Crystal  Symmetry  Case  lab value  Theory  Remark  Result
naquite (iron monosilicide)  -  uniaxial [001] strain of -2%  unstrained FeSi (P213): density 6.18 g/cm³  DFT-PBE  -  ρ 6.395 g/cm3; average nearest-neighbour interatomic distance 2.272 Å; minimum first-shell coordination distance d_min of Si 2.272 Å; longest Si–neighbour distance in the first coordination sphere 2.772 Å; mean strain normal to the load axis 0.543 %
MgSnZn2O4  P-42m  uniaxial [001] strain of +1.6%  -  DFT-PBE  doubtful  hole effective mass m_h* harmonically averaged over directions 1.704 m0
InSbOF5  C2/m  +4.5% shear strain between [001] and [010]  -  DFT-PBEsol  -  computed energy band gap 0.60 eV
In4AlPAs4  Cm  -3% biaxial (010) strain at constant perpendicular cell length  -  HSE06@PBE  -  computed minimum direct energy gap 1.139 eV